diffusion of the B interstitial or interstitialcy along the Σ3 (112)[1-10] symmetric tilt grain boundary in diamond-cubic Si, q = 0 by DFT (PBEsol) (remark: not checked against measurements; a filled level lies in the conduction band, so the defect's own charge may not be the cell's) => change in defect formation energy on segregation from bulk Si (negative values favour segregation) -0.76 eV